DFT results

HSEsol run on CrCoPt6 (P4mm), +2% biaxial strain in (001), no Poisson relaxation finished: electronic DOS in a window of about ±0.4 eV centered on the Fermi energy = 0.620 states/eV per atom, largest local spin magnetic moment μ_spin = 3.495 Bohr magnetons
DFT (r2SCAN) run on Ti2Co4GaAl (P4/mmm), 100% unlike-species pairs, P4/mmm ordering finished: electronic DOS in a window of about ±0.4 eV centered on the Fermi energy = 0.377 states/eV per atom, spin polarisation in the vicinity of the Fermi level = 72.62 %, largest local spin magnetic moment μ_spin = 0.804 Bohr magnetons
hybrid DFT (HSE06) run on In5AlP2As4 (P4mm), uniaxially strained by -2% along [110] finished: electronic DOS in a window of about ±0.4 eV centered on the Fermi energy = 0.342 states/eV per atom
hybrid DFT (HSE06) run on Co9AuSn2 (P-3m1) finished: electronic DOS in a window of about ±0.4 eV centered on the Fermi energy = 0.346 states/eV per atom, spin polarisation in the vicinity of the Fermi level = -34.76 %, largest local spin magnetic moment μ_spin = 2.135 Bohr magnetons
HSE06+D3(BJ) run on Hf4Ni4BiSb3 (Fmm2) finished: electronic DOS in a window of about ±0.4 eV centered on the Fermi energy = 0.444 states/eV per atom
optPBE-vdW run on U4Te3O4 (I4/mmm), uniaxially strained by +1.5% along [001] (remark: doubtful) finished: electronic DOS in a window of about ±0.4 eV centered on the Fermi energy = 1.694 states/eV per atom, spin polarisation in the vicinity of the Fermi level = 95.28 %
DFT-LDA run on Sr2NiO4 (I4/mmm), spin polarization neglected finished: electronic DOS in a window of about ±0.4 eV centered on the Fermi energy = 1.107 states/eV per atom
r²SCAN+D3(BJ)-ATM run on Hf3TiPd12 (P-3m1) finished: electronic DOS in a window of about ±0.4 eV centered on the Fermi energy = 0.220 states/eV per atom
DFT (r2SCAN) run on Sr4Pd8Bi3Sb (Fmm2), (010) in-plane biaxial strain of +3% finished: electronic DOS in a window of about ±0.4 eV centered on the Fermi energy = 0.433 states/eV per atom, strain-induced change in total energy = 12.34 meV per atom, average in-plane stress (σxx + σyy)/2 (tensile > 0) = 2.564 GPa
rMS-RPBEl run on Ge5Si5C4 (R3m), under 8 GPa finished: electronic DOS in a window of about ±0.4 eV centered on the Fermi energy = 0.181 states/eV per atom
hybrid DFT (HSE06) run on CoCu3 (Cmcm), spins up-up-down-down finished: electronic DOS in a window of about ±0.4 eV centered on the Fermi energy = 0.291 states/eV per atom, largest local spin magnetic moment μ_spin = 1.916 Bohr magnetons
r²SCAN+rVV10 run on Co2P (I4/mmm) (remark: doubtful) finished: electronic DOS in a window of about ±0.4 eV centered on the Fermi energy = 0.541 states/eV per atom
DFT (PBEsol) run on Mo4CrW5Co2 (C2/m) finished: electronic DOS in a window of about ±0.4 eV centered on the Fermi energy = 1.229 states/eV per atom, G_Hill = 91.02 GPa, Young's modulus (Voigt–Reuss–Hill average) = 246.3 GPa, Hill-averaged Poisson ratio = 0.353, polycrystalline P-wave velocity = 5.376 km/s, aggregate shear-wave velocity VS = 2.562 km/s
SCAN+rVV10 run on Pt6Ga8Si (R-3) finished: electronic DOS in a window of about ±0.4 eV centered on the Fermi energy = 0.199 states/eV per atom
DFT (PBEsol) run on Hf2Mn4Al3 (P-3m1), ferromagnetic configuration finished: electronic DOS in a window of about ±0.4 eV centered on the Fermi energy = 0.761 states/eV per atom, spin polarisation in the vicinity of the Fermi level = -56.55 %, largest local spin magnetic moment μ_spin = 1.407 Bohr magnetons
hybrid DFT (HSE06) run on Hf3ZrRu4 (Fmmm) finished: electronic DOS in a window of about ±0.4 eV centered on the Fermi energy = 0.160 states/eV per atom
DFT-LDA run on V2Sn2S7Se (P3m1) finished: electronic DOS in a window of about ±0.4 eV centered on the Fermi energy = 0.426 states/eV per atom, spin polarisation in the vicinity of the Fermi level = 69.56 %, largest local spin magnetic moment μ_spin = 1.070 Bohr magnetons
DFT (PBEsol) run on Mg2GdLi (I4/mmm) finished: electronic DOS in a window of about ±0.4 eV centered on the Fermi energy = 1.357 states/eV per atom, largest local spin magnetic moment μ_spin = 6.975 Bohr magnetons, G_Hill = 11.08 GPa, Young's modulus (Voigt–Reuss–Hill average) = 29.67 GPa, maximum zone-centre phonon frequency ω_max of the modelled cell = 274.1 cm-1, Hill-averaged Poisson ratio = 0.340
DFT (r2SCAN) run on Zr4Co3NiSi4 (I-42m), (001) in-plane biaxial strain of +1.5% finished: electronic DOS in a window of about ±0.4 eV centered on the Fermi energy = 0.787 states/eV per atom, spin polarisation in the vicinity of the Fermi level = -48.27 %, largest local spin magnetic moment μ_spin = 0.839 Bohr magnetons
mBEEF run on Ba3Bi2N7 (I4/mmm) finished: electronic DOS in a window of about ±0.4 eV centered on the Fermi energy = 1.082 states/eV per atom
AM05 run on Ba4CuAgSi6 (Fmm2) finished: electronic DOS in a window of about ±0.4 eV centered on the Fermi energy = 0.365 states/eV per atom
DFT-LDA run on TaNb2Co2Al7 (Cm), uniaxially strained by -0.75% along [010] finished: electronic DOS in a window of about ±0.4 eV centered on the Fermi energy = 0.670 states/eV per atom
MGGAC run on V2CrMo3Mn6 (I4mm) finished: electronic DOS in a window of about ±0.4 eV centered on the Fermi energy = 0.916 states/eV per atom
DFT (r2SCAN) run on Ta5Nb3Mn4In4 (I4mm), at 5 GPa finished: electronic DOS in a window of about ±0.4 eV centered on the Fermi energy = 0.626 states/eV per atom